We ran r²SCAN on an extra O atom in amorphous Ta39Al14N47 (in one cell, at the highest saddle of the easiest endless path, with nearby atoms Al 1.90, Al 1.94, Ta 1.99 Å away) (remark: a learned potential made the glass; no mode is imaginary here, as the unstable one also moves the host) and found that its O vib. freq. (lowest of 3, fixed host) is 231 cm-1, its intermediate of the three vibrational eigenfrequencies of the O atom in a static host is 525 cm-1 and its vibrational frequency ν_max of O (highest of 3 modes, fixed host) is 596 cm-1. When one oxygen atom introduced into the amorphous Mo36Si18N46 structure (in one cell, at the most stable site, with nearby atoms Si 1.62, Si 1.64, N 2.56 Å away) is calculated with r²SCAN (remark: a most stable site has a host atom moved to another place, and a lower one may have been missed; a learned potential made the glass), the O vib. freq. (lowest of 3, fixed host) is 255 cm-1, the intermediate of the three vibrational eigenfrequencies of the O atom in a static host is 493 cm-1 and the vibrational frequency ν_max of O (highest of 3 modes, fixed host) is 926 cm-1. When subsurface interstitial O under the Ru/Si-terminated CsCl-type RuSi(110) surface (the most weakly bound atom of an adsorbed layer of 9.6 O atoms/nm² (7 per cell), with the others left on the surface, most stable site 2.15 to 4.3 Å deep) is calculated with rev-vdW-DF2 (remark: the layer reconstructs the surface, and other reconstructions may be lower; a whole plane shifted sideways, so it may depend on the slab's size), the frozen-host frequency of the lowest-lying of the three vibrational modes of the oxygen atom is 423 cm-1, the O vib. freq. (fixed host, 2nd highest of 3 modes) is 537 cm-1 and the vibrational wavenumber of O in the frozen host (highest of its three modes) is 545 cm-1.